Calculated properties

Task: estimate the r2SCAN+rVV10 result for Cs3Bi7 in P212121.
Answer: formation energy -0.28 eV per atom

Q: What does HSE06 hybrid DFT give for SiSn in F-43m, No. 216?
A: The magnetic moment is 0.00 μB per atom.